DFT results

With DFT-HSE06, we obtain for a neutral vacant Mo site (Va_Mo) in Mo₂Si in #140 (cell size N_atoms = 24) an electronic density of states near the Fermi level (within about 0.4 eV) of 0.485 states/eV per atom. With DFT-HSE06, we obtain for Ta₃PbS₆ in #193 an electronic density of states near the Fermi level (within about 0.4 eV) of 0.240 states/eV per atom. Calculations on Ti₄Fe₃Pd in #123 with optB88-vdW yield an electronic density of states near the Fermi level (within about 0.4 eV) of 0.928 states/eV per atom, a spin polarisation near the Fermi level of 18.65 % and a maximum spin magnetic moment on a single atom of 0.710 μB. Calculations on Y₂Ga₃Al₃ in #47 with DFT-HSE06 yield an electronic density of states near the Fermi level (within about 0.4 eV) of 0.284 states/eV per atom. Calculations on a neutral Zn vacancy in MgTi2Pd4Zn in R-3m (32-atom cell) with DFT-PBEsol yield an electronic density of states near the Fermi level (within about 0.4 eV) of 0.863 states/eV per atom. Calculations on a Si atom occupying a P lattice site (Si_P) in BaNbP₂O₈ in #164 (sublattice concentration 1/6) with DFT-r2SCAN yield an electronic density of states near the Fermi level (within about 0.4 eV) of 0.340 states/eV per atom. Calculations on a Bi atom occupying a Mo lattice site (Bi_Mo) (site 1 of 2) in TaWMo₂Se₈ in #8 (sublattice concentration 1/4) with HSE06+D3(BJ) (remark: doubtful: the cells may differ in a second way, such as a distortion that only some of them made, so their differences needn't come from the stated change) yield an electronic density of states near the Fermi level (within about 0.4 eV) of 0.278 states/eV per atom. With r²SCAN+SOC, we obtain for a Sr atom occupying a La lattice site (Sr_La) in LaNi₂In in #194 (sublattice concentration 1/8) an electronic density of states near the Fermi level (within about 0.4 eV) of 0.680 states/eV per atom. With DFT-r2SCAN, we obtain for Hg substituting for Zn (site 2 of 5) in CaYZn10 in Pmmm (1 in 20) an electronic density of states near the Fermi level (within about 0.4 eV) of 0.300 states/eV per atom. With DFT-PBEsol, we obtain for a neutral Mn-on-Cu antisite (site 1 of 2) in MnAuCu6 in P-6m2 (24-atom cell) (remark: not the ground state) an electronic density of states near the Fermi level (within about 0.4 eV) of 0.475 states/eV per atom, a spin polarisation near the Fermi level of -32.21 %, a net magnetic moment of the simulation cell (spin only) of 14.93 μB and a maximum spin magnetic moment on a single atom of 3.632 μB. Calculations on Zr₄C₂SO in #12 with OFR2 yield an electronic density of states near the Fermi level (within about 0.4 eV) of 0.305 states/eV per atom. With OFR2, we obtain for a substitutional Al atom (Al_Sn) in alpha-elemental tin (12.5% Al substitution) an electronic density of states near the Fermi level (within about 0.4 eV) of 0.395 states/eV per atom.